First-principles data

ScZr3Sb2P2 (space group Cm) | r²SCAN | volume 21.4 A^3/atom